Computed values

- P-3m1 hexagonal La2O3 (01-11) film, free-standing, 6 cation layers, indexed on a 3.9 × 3.9 × 6.1 Å cell, 2×1 cell, with 3 HF taken up on each face per 55 Å² cell: r2SCAN+rVV10 (remark: not checked against measurements; sensitive to the arrangement of H) absolute difference in E_vac between the top and bottom surfaces 0.01 eV, ionization energy shift with respect to the bare film (referenced to the bulk band edge, average of both faces) 0.48 eV
- isolated slab with 6 metal-atom layers built from bulk P42/nmc ZrO2 in the (110) orientation, indexed on a 3.6 × 3.6 × 5.2 Å cell, with 1 HCl taken up on each face per 26 Å² cell: PBEsol on r2SCAN+rVV10 geometries (remark: not checked against measurements; it may have no barrier to the lower form; sensitive to the arrangement of H; only metastable) absolute difference in E_vac between the top and bottom surfaces 0.12 eV
- freestanding (001)-oriented film of TiO2 in the α-PbO2 structure (Pbcn, 6 cation layers thick), indexed on a 4.5 × 5.5 × 4.9 Å cell, 2×1 cell, with 5 H2O taken up on each face per 50 Å² cell: r2SCAN on r2SCAN+rVV10 geometries (remark: not checked against measurements; some molecules are loosely bound and turn easily; sensitive to the arrangement of H) absolute difference in E_vac between the top and bottom surfaces 0.01 eV
- free-standing 6-cation-layer (100) slab of body-centred tetragonal P42/mnm AlN, indexed on a 5.3 × 5.3 × 3.1 Å cell, 2×1 cell, with 2 H2O taken up on each face per 33 Å² cell: PBEsol on r2SCAN+rVV10 geometries (remark: not checked against measurements; sensitive to the arrangement of H) absolute difference in E_vac between the top and bottom surfaces 0.00 eV
- free-standing (100) slab of antipolar orthorhombic (Pbca) Hf0.5Zr0.5O2 with 6 cation layers, indexed on a 10.0 × 5.2 × 5.1 Å cell, Hf and Zr in alternate planes, with 1 HCl taken up on each face per 27 Å² cell: LDA on r2SCAN+rVV10 geometries (remark: not checked against measurements; sensitive to the arrangement of H) absolute difference in E_vac between the top and bottom surfaces 0.00 eV
- isolated slab with 8 metal-atom layers built from bulk P42/nmc HfO2 in the (112) orientation, indexed on a 3.6 × 3.6 × 5.2 Å cell, with 1 × (O added as a peroxide) on each face per 36 Å² cell: r2SCAN+rVV10 (remark: not checked against measurements) absolute difference in E_vac between the top and bottom surfaces 0.00 eV
- free-standing fluorite (Fm-3m) CeO2(111) slab with 5 cation layers, with 5 HF taken up on each face per 51 Å² cell: r2SCAN on r2SCAN+rVV10 geometries (remark: not checked against measurements; some molecules are loosely bound and turn easily; sensitive to the arrangement of H) absolute difference in E_vac between the top and bottom surfaces 0.00 eV
- a free-standing (100) film of 6 cation layers cut from rutile (P42/mnm) SnO2, 2×1 cell, with 2 NH3 taken up on each face per 30 Å² cell: PBEsol on r2SCAN+rVV10 geometries (remark: not checked against measurements; sensitive to the arrangement of H) absolute difference in E_vac between the top and bottom surfaces 0.02 eV
- a free-standing (100) film of 6 cation layers cut from body-centred tetragonal (P42/mnm) ZnO, indexed on a 5.5 × 5.5 × 3.3 Å cell, 2×1 cell, with 2 HF taken up on each face per 36 Å² cell: r2SCAN+rVV10 (remark: not checked against measurements; sensitive to the arrangement of H) absolute difference in E_vac between the top and bottom surfaces 0.00 eV, ionization energy shift with respect to the bare film (referenced to the bulk band edge, average of both faces) 1.01 eV